PBEsol predicts that a Se_Bi center in rhombohedral BiAlO3 (R3c) (1/8 substitution) (remark: doubtful: the moment doesn't fit the electron count, so bands are partly filled on this k-mesh) has a total magnetization of the cell of 0.851 μ_B and a highest spin magnetic moment among all atomic sites of 0.339 μ_B. PBEsol gives a P_C center in a sheet of CoC4N2H4Cl2 (1/8 substitution) a total magnetization of the cell of 3 μ_B and a highest spin magnetic moment among all atomic sites of 1.043 μ_B. r2SCAN predicts that a neutral V_As center (site 1 of 4) in In5Al3As4Sb4 (R3m) (48-atom simulation cell) has a total magnetization of the cell of 0.935 μ_B and a highest spin magnetic moment among all atomic sites of 0.118 μ_B. LDA+U gives a neutral V_F center (site 2 of 2) in CsH4MnO2F4 (C2/c) (24-atom simulation cell) a total magnetization of the cell of 9 μ_B and a highest spin magnetic moment among all atomic sites of 4.642 μ_B. r2SCAN predicts that a neutral V_H center in Y2SSeH2 (P-3m1) (54-atom simulation cell) has a total magnetization of the cell of 1 μ_B and a highest spin magnetic moment among all atomic sites of 0.071 μ_B. PBEsol predicts that Co substituting for Zn in zinc-blende ZnS (F-43m) (25% Co) has a total magnetization of the cell of 3 μ_B and a highest spin magnetic moment among all atomic sites of 2.128 μ_B. r2SCAN gives a neutral V_H center in SrH4O2I2 (C2/m) (27-atom simulation cell) a total magnetization of the cell of 1 μ_B and a highest spin magnetic moment among all atomic sites of 0.293 μ_B. rVV10 gives a neutral Se vacancy (site 2 of 4) in CrPSe4 (P-1) (36-atom cell) a total magnetization of the cell of 18 μ_B and a highest spin magnetic moment among all atomic sites of 2.903 μ_B. HSE06 gives vanadium incorporated on the cadmium sublattice in Cd2GeAs4 (Pnma) (1/8 substitution) a total magnetization of the cell of 3 μ_B and a highest spin magnetic moment among all atomic sites of 2.598 μ_B. r2SCAN predicts that Al substituting for Pt (site 1 of 5) in NbMnPt14 (P4/mmm) (1 in 28) (remark: doubtful) has a total magnetization of the cell of 9.451 μ_B. OFR2 predicts that a P_O center in cinnabar-type HgO (1/12 substitution) has a total magnetization of the cell of 1 μ_B and a highest spin magnetic moment among all atomic sites of 0.262 μ_B. r2SCAN predicts that a neutral V_Co center in YMnCo4 (F-43m) (24-atom simulation cell) (remark: doubtful) has a total magnetization of the cell of 38.3 μ_B. PBEsol gives a neutral Sb vacancy (site 3 of 3) in GaAl3AsSb3 (P3m1) (32-atom cell) (remark: doubtful) a total magnetization of the cell of 0.333 μ_B and a highest spin magnetic moment among all atomic sites of 0.041 μ_B. PBEsol+D3(BJ) gives a neutral V_P center in Li6PO5Br (F-43m) (52-atom simulation cell) a total magnetization of the cell of 5 μ_B and a highest spin magnetic moment among all atomic sites of 1.132 μ_B. HSE06 predicts that Sb substituting for Cu (site 1 of 2) in CuPtF6 (P-1) (1 in 6) has a total magnetization of the cell of 4 μ_B and a highest spin magnetic moment among all atomic sites of 0.785 μ_B. rVV10 gives a Cl_S center (site 1 of 2) in SnC2N2S2 (P-1) (1/8 substitution) a total magnetization of the cell of 1 μ_B and a highest spin magnetic moment among all atomic sites of 0.318 μ_B. r2SCAN predicts that a Mn_Si center in β-MoSi2 (1/18 substitution) (remark: doubtful: the moment doesn't fit the electron count, so bands are partly filled on this k-mesh) has a total magnetization of the cell of 3.977 μ_B and a highest spin magnetic moment among all atomic sites of 3.641 μ_B. r2SCAN+D3(BJ) gives Zn substituting for Al in Sr2AlNbO6 (Fm-3m) (1 in 4) (remark: doubtful) a total magnetization of the cell of 1 μ_B. r2SCAN+rVV10 gives a Ga_Pb center in Rb4PbBr6 (R-3c) (1/4 substitution) a total magnetization of the cell of 1 μ_B and a highest spin magnetic moment among all atomic sites of 0.388 μ_B. LDA predicts that a neutral F interstitial in Mg5MnS6 (C2/m) (36-atom cell) has a total magnetization of the cell of 14 μ_B and a highest spin magnetic moment among all atomic sites of 4.675 μ_B. LDA gives a C_O center in MgLa2GeO6 (R-3) (x_C = 16.7%) a total magnetization of the cell of 1.999 μ_B and a highest spin magnetic moment among all atomic sites of 0.734 μ_B. vdW-DF2 gives an As_O center in 2H-YCuO2 (P63/mmc) (1/16 substitution) a total magnetization of the cell of 1.001 μ_B and a highest spin magnetic moment among all atomic sites of 0.224 μ_B. r2SCAN gives a neutral H_i center in Y2LuAlO6 (R-3) (30-atom simulation cell) a total magnetization of the cell of 1 μ_B and a highest spin magnetic moment among all atomic sites of 0.151 μ_B. BEEF-vdW predicts that a neutral V_Se center (next to 3 Mo) in a sheet of NbMo2Se6 (27-atom simulation cell) (remark: doubtful) has a total magnetization of the cell of 0.000 μ_B and a highest spin magnetic moment among all atomic sites of 0.000 μ_B.